Relaxed structures from a DFT study of a free-standing (101) film of 6 cation layers cut from tetragonal (P42/nmc) HfO2; indexed on a 3.6 × 3.6 × 5.2 Å cell, with 2 H2O taken up on each face, doped with 2 Al for Hf and 1 O vacancy per 45 Å² cell

They can include metastable forms, forms that only their symmetry keeps from distorting, and reference structures, such as a clean host or a free molecule. Many lattices were held, and may come from another functional. Learned potentials proposed many of the starting structures, and made any amorphous part.

A film (2 Al, 8 H, 22 Hf and 51 O atoms), relaxed in r2SCAN+rVV10:
83
Lattice="7.1306 0 0 3.5653 6.2695 0 0 0 33.9" pbc="T T F"
H 1.753 1.546 7.024
H 5.011 0.469 7.327
O 5.687 0.979 7.782
O 2.146 1.886 7.83
H 6.953 0.104 8.056
H 1.876 3.288 8.244
O 4.136 5.914 8.556
O 8.888 4.128 8.829
O 5.2 3.485 9.139
O 7.19 6.263 9.269
Hf 1.774 1.014 9.648
Hf 5.162 1.419 9.693
Hf 6.973 4.275 9.716
O 7.188 2.108 9.831
Hf 3.547 4.444 9.931
O 3.275 2.342 10.366
O 5.312 5.464 10.743
O 9.428 5.969 10.754
O 7.553 4.056 11.622
O 5.322 2.057 11.909
O 1.534 1.469 12.056
O 3.582 4.285 12.105
Hf 3.37 2.273 12.591
Hf 8.848 5.386 12.632
O 3.553 0.149 12.754
Hf 7.026 2.478 12.846
Hf 5.147 5.691 12.773
O 6.86 0.299 13.375
O 8.919 3.509 13.691
O 5.771 4.002 13.772
O 3.992 2.077 14.58
O 1.739 0.137 14.852
O 8.646 5.736 14.973
O 7.108 2.327 15.053
Hf 6.898 0.327 15.509
Hf 5.25 3.339 15.661
Hf 8.624 3.706 15.723
Hf 3.442 0.494 15.861
O 3.512 4.464 16.03
O 6.808 4.633 16.296
O 5.342 1.436 16.653
O 2.297 2.059 16.723
O 0.494 0.233 17.43
O 8.739 4.298 17.808
O 5.172 3.666 17.885
O 3.53 0.315 18.112
Hf 3.471 4.783 18.328
Hf 1.742 1.424 18.641
Hf 6.88 4.554 18.63
Hf 5.169 1.628 18.748
O 7.131 2.415 18.832
O 3.393 2.731 19.298
O 5.074 5.709 19.545
O 9.381 6.041 19.598
O 7.001 4.35 20.619
O 5.453 2.138 20.747
O 1.675 1.761 20.819
Al 7.159 2.606 21.206
Al 9.107 5.938 21.397
Hf 3.552 2.635 21.477
Hf 5.499 5.924 21.554
O 3.876 0.401 21.807
O 9.371 4.232 21.887
O 7.077 0.43 21.963
O 4.848 4.126 22.254
O 7.246 2.841 22.995
O 3.058 2.272 23.377
O 5.394 6.228 23.703
O 9.114 5.965 23.851
Hf 7.129 1.027 24.043
Hf 8.969 3.899 23.984
Hf 5.421 3.929 24.176
Hf 3.781 0.585 24.387
O 5.389 2.001 24.703
O 7.155 4.767 24.777
O 3.629 4.219 25.027
O 8.292 2.366 25.274
H 1.863 1.967 25.837
H 3.601 5.383 25.808
O 7.151 0.134 26.078
O 3.177 0.967 26.263
H 0.802 0.331 26.609
H 3.771 1.408 26.876

A film (2 Al, 8 H, 22 Hf and 51 O atoms), relaxed in r2SCAN+rVV10:
83
Lattice="7.1306 0 0 3.5653 6.2695 0 0 0 33.6" pbc="T T F"
H 1.829 1.588 6.997
H 5.061 0.506 7.32
O 5.736 1.021 7.769
O 2.203 1.932 7.81
H 7.003 0.149 8.039
H 1.928 3.343 8.223
O 4.189 5.957 8.535
O 8.94 4.179 8.808
O 5.249 3.532 9.127
O 3.676 0.042 9.258
Hf 1.824 1.06 9.624
Hf 5.213 1.469 9.679
Hf 7.027 4.322 9.702
O 7.239 2.153 9.807
Hf 3.598 4.492 9.915
O 3.32 2.391 10.35
O 5.356 5.516 10.73
O 9.482 6.02 10.738
O 7.611 4.102 11.597
O 5.368 2.098 11.9
O 1.579 1.516 12.052
O 3.632 4.335 12.093
Hf 3.417 2.325 12.57
Hf 8.89 5.451 12.611
O 3.588 0.196 12.757
Hf 7.079 2.522 12.848
Hf 5.174 5.747 12.76
O 6.901 0.344 13.387
O 8.942 3.584 13.668
O 5.853 4.068 13.739
O 4.033 2.134 14.551
O 1.782 0.148 14.884
O 7.167 2.37 15.018
O 8.67 5.828 15.002
Hf 6.944 0.37 15.549
Hf 5.284 3.468 15.603
Hf 8.704 3.78 15.698
Hf 3.493 0.576 15.818
O 3.559 4.516 15.756
O 6.883 4.632 16.365
O 5.378 1.606 16.639
O 2.26 2.114 16.694
O 0.45 0.179 17.531
O 8.883 4.435 17.863
O 3.567 0.402 17.965
O 5.101 3.873 17.966
Hf 1.713 1.499 18.567
Hf 6.939 4.678 18.57
Hf 5.135 1.822 18.667
O 7.115 2.538 18.716
Hf 3.483 4.884 18.739
O 3.301 2.655 19.309
O 5.691 0.109 19.638
O 5.39 5.943 19.651
O 7.54 4.351 20.601
O 5.361 2.608 20.729
O 3.604 4.771 20.851
O 1.477 1.853 20.959
Al 7.025 2.74 21.341
Al 4.799 6.241 21.337
Hf 3.423 2.702 21.431
Hf 8.805 5.698 21.497
O 3.564 0.595 21.864
O 6.784 0.79 22.068
O 9.308 3.974 22.596
O 5.225 5.584 22.988
O 6.773 3.156 23.166
O 4.199 2.439 23.418
O 8.717 6.027 23.87
Hf 3.163 0.565 23.979
Hf 6.717 1.149 24.055
O 1.519 1.822 24.275
Hf 8.405 3.912 24.325
Hf 4.986 4.08 24.375
O 6.741 4.954 25.04
O 4.051 5.912 25.272
O 5.879 2.405 25.51
O 3.019 3.714 25.521
O 3.673 1.224 25.936
H 5.106 1.902 25.919
H 3.099 2.776 25.851
H 3.488 5.519 25.952
H 3.42 0.582 26.603

A film (2 Al, 8 H, 22 Hf and 51 O atoms), relaxed in r2SCAN+rVV10:
83
Lattice="7.1306 0 0 3.5653 6.2695 0 0 0 33.7" pbc="T T F"
H 1.457 1.708 7.022
H 5.205 0.628 7.175
O 5.838 1.122 7.704
O 1.965 2.033 7.768
H 7.02 0.241 7.983
H 9.02 3.441 8.119
O 4.211 6.034 8.475
O 8.935 4.325 8.653
O 5.27 3.579 8.971
O 3.654 0.179 9.12
Hf 7.023 4.459 9.51
Hf 1.827 1.096 9.597
Hf 5.161 1.561 9.595
Hf 3.585 4.576 9.838
O 7.21 2.266 9.999
O 3.277 2.525 10.176
O 5.405 5.475 10.626
O 9.576 6.139 10.654
O 7.758 4.31 11.346
O 5.239 2.089 11.706
O 1.705 1.43 11.802
O 3.63 4.395 12.091
Hf 7.133 2.536 12.185
Hf 3.398 2.346 12.529
Hf 8.958 5.516 12.6
O 3.63 0.228 12.661
Hf 5.259 5.709 12.712
O 7.053 0.574 13.299
O 8.749 3.447 13.438
O 6 3.829 13.442
O 3.747 2.191 14.554
O 8.701 5.863 14.735
O 5.622 6.068 14.762
Al 3.661 0.507 15.262
O 3.639 4.642 15.298
Hf 5.384 3.665 15.406
Hf 7.184 0.415 15.485
Hf 8.98 3.73 15.477
O 5.829 1.83 16.07
O 1.424 1.851 16.098
O 7.174 4.299 16.082
O 3.678 0.568 17.04
O 6.978 0.014 17.465
O 5.132 3.982 17.485
O 9.254 3.921 17.582
Hf 5.408 1.506 18.146
Hf 1.985 1.695 18.139
Al 3.644 4.657 18.246
Hf 7.099 4.777 18.173
O 7.216 2.482 18.585
O 3.727 2.434 18.875
O 5.634 6.097 18.881
O 8.512 6.03 19.14
O 3.632 4.779 20.023
O 6.688 4.347 20.147
O 1.904 1.785 20.362
O 5.438 1.853 20.608
Hf 5.449 5.86 20.942
Hf 7.317 2.644 20.99
Hf 3.624 2.847 21.041
Hf 9.113 5.978 21.122
O 8.944 4.015 21.647
O 7.312 0.558 21.71
O 3.649 0.153 21.765
O 4.926 4.142 22.094
O 3.057 2.324 22.987
O 7.176 2.823 22.993
O 9.19 5.929 23.391
Hf 8.956 3.835 23.811
O 5.301 6.164 23.788
Hf 3.755 0.594 24.023
Hf 5.495 3.989 24.002
Hf 7.144 0.988 24.06
O 5.3 2.001 24.449
O 7.262 4.793 24.573
O 3.605 4.154 24.922
O 8.344 2.355 25.167
H 3.5 5.003 25.504
H 1.958 1.895 25.67
O 6.838 0.125 25.898
O 3.217 1.012 25.938
H 3.886 1.506 26.42
H 7.276 0.472 26.678

A film (2 Al, 8 H, 22 Hf and 51 O atoms), relaxed in r2SCAN+rVV10:
83
Lattice="7.1306 0 0 3.5653 6.2695 0 0 0 33.7" pbc="T T F"
H 1.346 1.579 7.007
H 5.164 0.523 7.124
O 5.797 1.003 7.664
O 1.894 1.899 7.728
H 7.002 0.106 7.938
H 8.969 3.284 8.081
O 4.186 5.908 8.434
O 8.899 4.171 8.625
O 5.277 3.458 8.935
O 3.619 0.047 9.082
Hf 7.003 4.341 9.484
Hf 1.804 0.986 9.577
Hf 5.137 1.43 9.555
Hf 3.571 4.433 9.779
O 7.178 2.122 10.018
O 3.285 2.389 10.081
O 5.348 5.379 10.591
O 9.505 5.959 10.571
O 7.614 4.211 11.363
O 5.215 1.87 11.715
O 1.733 1.347 11.794
O 3.591 4.233 12.033
Hf 7.101 2.407 12.199
Hf 8.954 5.406 12.51
Hf 3.401 2.212 12.584
Hf 5.262 5.518 12.682
O 3.616 0.048 12.795
O 7.064 0.404 13.17
O 8.692 3.391 13.414
O 5.848 3.663 13.53
O 3.432 1.967 14.552
O 8.89 5.736 14.684
O 5.495 6.011 14.707
Al 3.646 0.202 15.142
Hf 7.166 0.332 15.34
Hf 9.098 3.559 15.399
Al 5.616 3.662 15.391
O 3.863 4.339 15.676
O 5.845 1.903 15.762
O 7.216 4.424 15.829
O 1.313 1.805 16.189
O 3.675 0.513 16.95
O 10.217 6.231 17.232
O 5.565 3.721 17.456
O 9.034 3.851 17.642
Hf 5.465 1.574 17.841
Hf 7.24 4.921 18.018
Hf 1.986 1.685 18.145
Hf 3.846 4.569 18.105
O 3.791 2.51 18.714
O 5.408 5.996 18.676
O 7.199 2.014 18.812
O 8.457 6.2 19.148
O 6.7 4.316 19.961
O 3.587 4.769 20.072
O 2.041 1.748 20.332
O 5.368 1.897 20.925
Hf 7.339 2.629 20.937
Hf 5.472 5.838 20.879
Hf 3.624 2.882 21.126
Hf 9.093 6.039 21.117
O 7.37 0.568 21.642
O 8.898 4.03 21.625
O 3.597 0.025 21.824
O 4.935 4.247 22.11
O 3.047 2.343 22.992
O 7.17 2.845 22.978
O 9.2 5.973 23.365
Hf 8.924 3.875 23.798
O 5.291 6.209 23.89
Hf 5.499 4.037 24.012
Hf 3.752 0.622 24.052
Hf 7.137 1.029 24.07
O 5.287 2.05 24.458
O 7.273 4.829 24.593
O 3.586 4.188 24.899
O 8.334 2.403 25.172
H 3.47 5.031 25.481
H 1.948 1.946 25.676
O 6.768 0.162 25.893
O 3.223 1.063 25.958
H 3.895 1.571 26.422
H 7.174 0.502 26.693

A film (2 Al, 8 H, 22 Hf and 51 O atoms), relaxed in r2SCAN+rVV10:
83
Lattice="7.1306 0 0 3.5653 6.2695 0 0 0 33.7" pbc="T T F"
H 1.886 1.607 6.985
H 5.122 0.521 7.288
O 5.797 1.036 7.74
O 2.266 1.949 7.795
H 7.068 0.164 8.012
H 1.989 3.355 8.205
O 4.252 5.974 8.511
O 9.001 4.195 8.788
O 5.309 3.545 9.103
O 3.739 0.059 9.24
Hf 1.883 1.073 9.609
Hf 5.275 1.483 9.649
Hf 7.087 4.337 9.682
O 7.298 2.168 9.784
Hf 3.659 4.508 9.889
O 3.382 2.406 10.328
O 5.42 5.526 10.704
O 9.549 6.039 10.715
O 7.665 4.122 11.575
O 5.424 2.098 11.882
O 1.64 1.516 12.011
O 3.702 4.347 12.064
Hf 3.472 2.336 12.532
Hf 8.957 5.478 12.591
Hf 5.227 5.745 12.737
O 3.646 0.211 12.766
Hf 7.139 2.52 12.821
O 6.975 0.353 13.37
O 9.014 3.584 13.602
O 5.933 4.075 13.722
O 4.076 2.172 14.539
O 1.836 0.152 14.846
O 7.216 2.354 14.985
O 8.758 5.858 14.959
Hf 7.029 0.373 15.591
Hf 5.391 3.448 15.589
Hf 8.856 3.782 15.618
Hf 3.522 0.583 15.732
O 3.708 4.558 15.66
O 7.032 4.589 16.317
O 5.41 1.546 16.633
O 2.268 2.14 16.629
O 0.566 0.22 17.659
O 9.201 4.542 17.665
O 3.27 0.39 17.87
O 5.179 3.85 17.957
Al 1.799 1.53 18.287
Al 3.711 4.859 18.343
Hf 7.309 4.685 18.402
Hf 4.952 1.747 18.577
O 7.48 2.59 18.858
O 3.252 2.566 19.219
O 8.512 6.093 19.45
O 3.772 5.151 20.131
O 6.612 4.462 20.437
O 1.765 1.211 20.476
O 5.391 1.948 20.649
Hf 7.32 2.521 20.978
Hf 3.458 2.333 21.332
Hf 9.141 5.765 21.267
Hf 5.294 5.652 21.455
O 8.976 3.752 21.626
O 3.727 0.27 21.959
O 7.096 0.592 22.027
O 4.552 3.848 22.333
O 7.04 2.835 23.089
O 2.701 2.039 23.286
O 9.104 5.651 23.588
O 5.235 5.895 23.664
Hf 8.81 3.644 24.008
Hf 7.022 0.877 24.123
Hf 3.664 0.358 24.199
Hf 5.367 3.771 24.164
O 5.197 1.762 24.52
O 7.097 4.639 24.84
O 3.507 3.871 25.132
O 8.118 2.189 25.356
H 3.432 4.773 25.646
H 1.756 1.7 25.804
O 10.446 6.165 25.934
O 3.047 0.895 26.064
H 3.612 1.534 26.508
H 0.158 0.273 26.715
